β-Si3N4, Hf_Si–Al_Si, charge 0, spin 1/2, about Cs symmetry, nucleus: Si with 4 N at 1.69 to 1.77 Å, 3.39 Å from the atom with the most spin, mean of 2 alike; DD-PBE0 on HSE06 geometries (remark: the isotropic part lacks core polarization); isotropic ²⁹Si hyperfine coupling a: 4.63 MHz; axial ²⁹Si hyperfine coupling b (A∥ = a + 2b): -0.49 MHz
3C-SiC, Si_i center, 3C polytype, charge +2, spin 1, about C3v symmetry, nucleus: Si with 4 C at 1.81 to 2.00 Å and 1 Si at 2.40 Å, 2.4 Å from the atom with the most spin, mean of 3 alike; r2SCAN on HSE06 geometries (remark: the ground state is unsure; the cell is far too small for this state; the isotropic part lacks core polarization); isotropic ²⁹Si hyperfine coupling a: -6.85 MHz; axial ²⁹Si hyperfine coupling b (A∥ = a + 2b): -1.87 MHz
diamond cubic Si in Fd-3m, S on Si's site next to interstitial F, charge 0, spin 1/2, about Cs symmetry, nucleus: Si with 1 S at 2.31 Å and 3 Si at 2.33 to 2.36 Å, with the most spin, mean of 2 alike; PBEsol on HSE06 geometries (remark: probably depends on the cell's size; sensitive to the k-mesh; the isotropic part lacks core polarization); isotropic ²⁹Si hyperfine coupling a: -4.58 MHz; axial ²⁹Si hyperfine coupling b (A∥ = a + 2b): -5.22 MHz
α-quartz SiO2 in No. 154, Zr_Si–C_O, charge +1, spin 1/2, about C1 symmetry, nucleus: Si with 4 O at 1.59 to 1.65 Å, 2.73 Å from the atom with the most spin; r2SCAN on HSE06 geometries (remark: a lower, rearranged state exists; the isotropic part lacks core polarization); isotropic ²⁹Si hyperfine coupling a: -4.61 MHz; axial ²⁹Si hyperfine coupling b (A∥ = a + 2b): -1.42 MHz